At the DFT (r2SCAN) level, CuGa<sub>4</sub>RhSc<sub>2</sub> (space group No. 38) shows an interband ε2 (0.5 eV) of 45, an interband ε2 (0.75 eV) of 30, an interband ε2 (1 eV) of 27, an interband ε2 (1.25 eV) of 30, an interband ε2 (1.5 eV) of 25 and an interband ε2 (2 eV) of 21.

At the r²SCAN+rVV10 level, AgSeSn (space group No. 14) shows an interband ε2 (0.5 eV) of 9.4, an interband ε2 (0.75 eV) of 6.8, an interband ε2 (1 eV) of 6.0, an interband ε2 (1.25 eV) of 6.9, an interband ε2 (1.5 eV) of 11 and an interband ε2 (2 eV) of 13.

At the r²SCAN+rVV10 level, Ba<sub>2</sub>IZn<sub>2</sub> (space group No. 166) shows an interband ε2 (3 eV) of 4.5 and an interband ε2 (5 eV) of 4.6.

According to DFT (r2SCAN), Ba3Ga4Sn4 (space group Immm) has an interband ε2 (0.5 eV) of 44, an interband ε2 (0.75 eV) of 26, an interband ε2 (1 eV) of 19, an interband ε2 (1.25 eV) of 17, an interband ε2 (1.5 eV) of 18 and an interband ε2 (2 eV) of 21.

According to DFT (r2SCAN), Pt6AuIn (space group P4/mmm) has an interband ε2 (0.5 eV) of 96, an interband ε2 (0.75 eV) of 69, an interband ε2 (1 eV) of 37, an interband ε2 (1.25 eV) of 30, an interband ε2 (1.5 eV) of 27 and an interband ε2 (2 eV) of 22.

At the DFT (r2SCAN) level, Ca<sub>2</sub>Ga<sub>4</sub>IrRh<sub>3</sub> (space group No. 115) shows an interband ε2 (3 eV) of 9.1 and an interband ε2 (5 eV) of 4.5.

At the DFT (r2SCAN) level, Rh<sub>2</sub>ScTa (space group No. 123) shows an interband ε2 (0.5 eV) of 42, an interband ε2 (0.75 eV) of 35, an interband ε2 (1 eV) of 28, an interband ε2 (1.25 eV) of 32, an interband ε2 (1.5 eV) of 28 and an interband ε2 (2 eV) of 17.

According to DFT (r2SCAN), HfMg<sub>2</sub>Pd<sub>3</sub> (space group No. 65) has an interband ε2 (0.5 eV) of 54, an interband ε2 (0.75 eV) of 32, an interband ε2 (1 eV) of 34, an interband ε2 (1.25 eV) of 25, an interband ε2 (1.5 eV) of 20 and an interband ε2 (2 eV) of 16.

According to DFT (r2SCAN), AgIrSc<sub>4</sub> (space group No. 216) has an interband ε2 (3 eV) of 11 and an interband ε2 (5 eV) of 6.7.

At the DFT (r2SCAN) level, LaS<sub>2</sub>Sc (space group No. 166) shows an interband ε2 (3 eV) of 1.7 and an interband ε2 (5 eV) of 6.2.

According to DFT (r2SCAN), CuGaIrTi (space group No. 216) has an interband ε2 (3 eV) of 15 and an interband ε2 (5 eV) of 10.

According to DFT (r2SCAN), Mg<sub>3</sub>Pd<sub>2</sub>Pt<sub>2</sub> (space group No. 12) has an interband ε2 (3 eV) of 8.7 and an interband ε2 (5 eV) of 5.5.

According to DFT (r2SCAN), Ag<sub>5</sub>Ca<sub>4</sub>Sc (space group No. 123) has an interband ε2 (0.5 eV) of 61, an interband ε2 (0.75 eV) of 21, an interband ε2 (1 eV) of 9.1, an interband ε2 (1.25 eV) of 6.9, an interband ε2 (1.5 eV) of 7.0 and an interband ε2 (2 eV) of 7.5.

According to DFT (r2SCAN), C<sub>2</sub>CuNZr<sub>4</sub> (space group No. 166) has an interband ε2 (3 eV) of 10 and an interband ε2 (5 eV) of 8.8.

According to DFT (r2SCAN), Pt2Sb (space group Aea2) has an interband ε2 (0.5 eV) of 84, an interband ε2 (0.75 eV) of 53, an interband ε2 (1 eV) of 40, an interband ε2 (1.25 eV) of 35, an interband ε2 (1.5 eV) of 31 and an interband ε2 (2 eV) of 27.

At the DFT (r2SCAN) level, NiPtRh<sub>2</sub> (space group No. 123) shows an interband ε2 (0.5 eV) of 117, an interband ε2 (0.75 eV) of 84, an interband ε2 (1 eV) of 61, an interband ε2 (1.25 eV) of 48, an interband ε2 (1.5 eV) of 43 and an interband ε2 (2 eV) of 27.

According to DFT (r2SCAN), Ca<sub>3</sub>Cu<sub>2</sub>Ni<sub>2</sub>Sb<sub>4</sub> (space group No. 164) has an interband ε2 (0.5 eV) of 18, an interband ε2 (0.75 eV) of 13, an interband ε2 (1 eV) of 12, an interband ε2 (1.25 eV) of 14, an interband ε2 (1.5 eV) of 13 and an interband ε2 (2 eV) of 6.2.

According to DFT (r2SCAN), Rh4Al (space group I4/m) has an interband ε2 (0.5 eV) of 116, an interband ε2 (0.75 eV) of 106, an interband ε2 (1 eV) of 86, an interband ε2 (1.25 eV) of 79, an interband ε2 (1.5 eV) of 61 and an interband ε2 (2 eV) of 35.

At the DFT (r2SCAN) level, Ag<sub>2</sub>GaSc<sub>4</sub>Zn (space group No. 166) shows an interband ε2 (0.5 eV) of 26, an interband ε2 (0.75 eV) of 8.4, an interband ε2 (1 eV) of 9.7, an interband ε2 (1.25 eV) of 14, an interband ε2 (1.5 eV) of 13 and an interband ε2 (2 eV) of 13.

According to DFT (r2SCAN), MoRh2Pt2 (space group C2/m) has an interband ε2 (3 eV) of 22 and an interband ε2 (5 eV) of 6.3.

According to DFT (r2SCAN), SSc<sub>2</sub>Te (space group No. 160) has an interband ε2 (3 eV) of 7.1 and an interband ε2 (5 eV) of 6.2.

At the DFT (r2SCAN) level, IrMg (space group No. 221) shows an interband ε2 (0.5 eV) of 11, an interband ε2 (0.75 eV) of 3.7, an interband ε2 (1 eV) of 2.1, an interband ε2 (1.25 eV) of 2.6, an interband ε2 (1.5 eV) of 6.1 and an interband ε2 (2 eV) of 3.8.

At the DFT (r2SCAN) level, Ga<sub>8</sub>IrPd<sub>2</sub> (space group No. 12) shows an interband ε2 (3 eV) of 16 and an interband ε2 (5 eV) of 9.2.

At the DFT (r2SCAN) level, Sn<sub>11</sub>Y<sub>5</sub> (space group No. 71) shows an interband ε2 (0.5 eV) of 93, an interband ε2 (0.75 eV) of 62, an interband ε2 (1 eV) of 45, an interband ε2 (1.25 eV) of 36, an interband ε2 (1.5 eV) of 32 and an interband ε2 (2 eV) of 22.